Calculated properties

r²SCAN+U gives manganoblödite (Na2Mn(SO4)2·4H2O) a ⟨μ_spin(Mn)⟩ including induced moments of 5 Bohr magnetons.
r²SCAN+U gives CeFe2GeO6 (C2/m, #12) a ⟨μ_spin(Fe)⟩ including induced moments of 4 Bohr magnetons.
DFT (r2SCAN) gives Ti3Fe4Ge2Si2 (Immm, #71) a ⟨μ_spin(Fe)⟩ including induced moments of 1.9 Bohr magnetons.
DFT (r2SCAN) gives TiCuGa (P63/mmc, #194) a ⟨μ_spin(Ti)⟩ including induced moments of 0.70 Bohr magnetons.
DFT (r2SCAN) predicts that Ta4MnCo (I422, #97) has a ⟨μ_spin(Mn)⟩ including induced moments of 1.56 Bohr magnetons and a ⟨μ_spin(Co)⟩ including induced moments of 0.34 Bohr magnetons.
r²SCAN+U predicts that TiVO4 (P2/c, #13) has a ⟨μ_spin(V)⟩ including induced moments of 1 Bohr magnetons.
DFT (r2SCAN) gives YCoGa (Pnma, #62) a ⟨μ_spin(Co)⟩ including induced moments of 1.16 Bohr magnetons.
DFT (r2SCAN) gives CuCrZrS4 (P2/m, #10) a ⟨μ_spin(Cr)⟩ including induced moments of 3 Bohr magnetons.
r²SCAN+U gives PbMn(PO4)2 (C2/m) a ⟨μ_spin(Mn)⟩ including induced moments of 3 Bohr magnetons.
r²SCAN+U+rVV10 predicts that Na2CdMnBr6 (R3, #146) has a ⟨μ_spin(Mn)⟩ including induced moments of 5 Bohr magnetons.
DFT (r2SCAN) gives Fe2TiAl (P4/mmm, #123) a ⟨μ_spin(Fe)⟩ including induced moments of 1.33 Bohr magnetons.
DFT (r2SCAN) predicts that InRhSbO6 (P-31c, #163) has a ⟨μ_spin(Rh)⟩ including induced moments of 1 Bohr magnetons.
DFT (r2SCAN) predicts that Y6CrSi2S14 (P1, #1) has a ⟨μ_spin(Cr)⟩ including induced moments of 4 Bohr magnetons.
DFT (r2SCAN) predicts that Sr2CoO2Br2 (I4/mmm, #139) has a ⟨μ_spin(Co)⟩ including induced moments of 2.85 Bohr magnetons.
DFT (r2SCAN) gives ZrTiCo4 (F-43m, #216) a ⟨μ_spin(Co)⟩ including induced moments of 1.02 Bohr magnetons.
DFT (r2SCAN) predicts that TiNbV (P4/nmm) (remark: With all its spins parallel, the crystal lies 88 meV per spin above this order in r2SCAN, which is far less than in the model. So its spins don't follow the model, and none of these values can be relied on) has a ⟨μ_spin(V)⟩ including induced moments of 2.22 Bohr magnetons.